crystal & case & method & remark & result \\
\hline
atomic H on C$_{6}$H$_{6}$-precovered Ru(0001) (1.3 C$_{6}$H$_{6}$/nm²) & periodic surface cell of 1.59 square nanometres & RPBE//rev-vdW-DF2 & the same calculation in rev-vdW-DF2 missed its lab check on clean surfaces & formation energy (against H2(g)) -0.43 eV \\
NH2 adsorbed on Rh(111) precovered with 7.9 NH per nm² & 1.01 nm² cell & optB88-vdW//rev-vdW-DF2 & the same calculation in rev-vdW-DF2 missed its lab check on clean surfaces; the layer rearranges into a higher form than its reference, and a lower one may exist & formation energy (against NH3(g) and H2(g)) 0.56 eV; change in adsorption energy from the clean surface (positive if weaker) 1.04 eV \\
water interstitial (H2O or 2 OH) in a-InGaZnO$_{4}$ (low density, 5.24 g cm⁻³) & mean over sites beside voids, Fermi level at the conduction band minimum, against water vapour & r2SCAN & a learned potential made the glass; not checked against measurements, and a related check on crystals missed; without dispersion & formation energy (charge 0, as two hydroxyls) -1.25 eV; formation energy (charge 0, as a whole molecule) -1.02 eV \\
Mo(CH2CHCH2)Cp adsorbed on Mo(110) & - & rev-vdW-DF2 & this method missed its lab check & formation energy (against Mo(s), CH4(g) and H2(g)) 6.02 eV \\